compound  symmetry  theory  result
CaMg2N2  P-3m1  r²SCAN  B_0 111 GPa
BaSr(O2)2  P4/mmm  HSE  magnetic moment per atom 0.00 μ_B/atom
SrCoGeO4  Cc  r2SCAN+U  calculated density 4.67 g/cm³; energy above the convex hull of competing phases 33 meV per atom
Li2SiF6  P312  GGA-PBE  mean atomic volume 10.4 Å³ per atom
Sr2CrRuO6  R-3  HSE  E_f -2.24 eV per atom
KLaTe4  P4/nbm  r2SCAN+rVV10  mean atomic volume 35.6 Å³ per atom
Li2CaCo2N2  Cmmm  r²SCAN  maximum local moment m_max 1.42 μB; volume magnetization μ_0M 0.00 T; FM stabilisation energy against the most favourable competing order -228 meV per magnetic atom
TiSb2  I4/mcm  GGA-PBE  E_f -0.39 eV per atom